Task: estimate the HSE06 result for RhZnLaGe2(1 0 0) in #119 (slab thickness = 6.2 Å).
Answer: computed band-gap energy 0.00 eV